Computed values

PBEsol on HSE06 geometries gives a vacancy of Ti in rutile TiO2 [P42/mnm] (charge -3, spin 1/2, about C1 symmetry, nucleus: Ti with 6 O at 1.87 to 2.03 Å, 1.99 Å from the atom with the most spin) (remark: this charge is never the stable one) a ⁴⁷Ti isotropic hyperfine coupling constant of 2.48 MHz, an A_dip(⁴⁷Ti) (A∥ = A_iso + 2A_dip) of -0.13 MHz, a ⁴⁷Ti quadrupolar coupling constant of 20.3 MHz and a spin density integrated over the atom's Voronoi cell of -0.030 electrons.